Simulation summary

SnGe$_{3}$O$_{8}$ (Cmmm, no. 65), uniaxial strain ∥ [001]: -4.5%
functional: PBEsol+D3
electron effective mass m*: 0.22 mₑ